Within ωB97X-D3(BJ), the gas-phase ligand-exchange reaction SiH₂Cl₂ + SiH₂I₂ → SiHCl₂I + SiH₃I is found to have a new Si–I bond length in the first product of 2.40 Å, a MBO(Si–I) for the new bond in the first product of 1.21, a Hirshfeld charge of Si in the first product of 0.30 e, a newly formed Si–H bond distance in product 2 of 1.48 Å, a Mayer bond order (MBO) of the newly formed Si–H bond in the second product of 0.95 and a Hirshfeld charge on Si in the second product of 0.28 e.
the transition state of the gas-phase ligand exchange TaI5 + SiH3N(CH3)2 → Ta(N(CH3)2)I4 + SiH3I (singlet PES) was studied in ωB97X-D3(BJ), where its Si···I separation in the nascent bond equals 2.57 Å and its Si–I Mayer bond order (forming bond) equals 0.80.
the precursor complex in the gas-phase ligand metathesis of HfI₄ with SiH₃N(CH₃)₂ yielding Hf(N(CH₃)₂)I3 and SiH₃I (multiplicity = 1) was studied in ωB97X-D3(BJ), where its Si–I separation for the bond created by the reaction equals 3.49 Å and its Mayer bond order of the Si–I bond formed in the reaction equals 0.05.
Within ωB97X-D3(BJ), the gas-phase reaction SiCl₄ + HI → SiCl₃I + HCl is found to have a new Si–I bond length in the first product of 2.39 Å, a MBO(Si–I) for the new bond in the first product of 1.24, a Hirshfeld charge of Si in the first product of 0.29 e, a newly formed H–Cl bond distance in product 2 of 1.28 Å and a Mayer bond order (MBO) of the newly formed H–Cl bond in the second product of 0.99.
Within ωB97X-D3(BJ), the precomplex for the vapor-phase addition of HfI₄ to cyclic OSiH₂OSiH₂OSiH₂ forming Hf(OSiH₂OSiH₂OSiH₂I)I₃ (singlet; second reactant: a molecular model of a siloxane ring of three Si; surface modeled: silica) is found to have a Si–I separation for the bond created by the reaction of 3.45 Å and a Mayer bond order of the Si–I bond formed in the reaction of 0.08.
Within ωB97X-D3(BJ), the transition structure for the gas-phase conversion of HfI₄ and SiH(NH₂)₃ into HfHI₃ and SiI(NH₂)₃ (singlet path; second reactant: a molecular model of a hydride on nitride; surface modeled: silicon nitride) (remark: another of the model's groups binds in the highest saddle, which may lie too low) is found to have a Si···I separation in the nascent bond of 2.48 Å and a Si–I Mayer bond order (forming bond) of 0.94.
the reaction of SiH₃I with SiH₄ to form Si₂H₆ and HI in the gas phase was studied in ωB97X-D3(BJ), where its length of the first reactant's silicon–iodine bond undergoing reaction equals 2.42 Å, its Mayer bond order (MBO) of the reactive Si–I bond in the first reactant equals 1.14, its Si partial charge in the first reactant (Hirshfeld scheme) equals 0.28 e, its H–Si bond length (reacting bond, second reactant) equals 1.48 Å and its BO_Mayer(H–Si) of the reacting bond in reactant 2 equals 0.96.
the reactant complex (RC) for HfI₄ + SiCl(OSiH₃)₃ → HfClI₃ + SiI(OSiH₃)₃ in the gas phase (singlet; second reactant: a molecular model of a chloride; surface modeled: silica) was studied in ωB97X-D3(BJ), where its Si–I separation for the bond created by the reaction equals 3.83 Å and its Mayer bond order of the Si–I bond formed in the reaction equals 0.00.